Simulation summary

PET-MAD-S 1.6 (machine-learned potential) gives the (001) facet of tetragonal stannous fluoride (slab thickness = 6.1 Å) a surface energy of 0.48 J m⁻².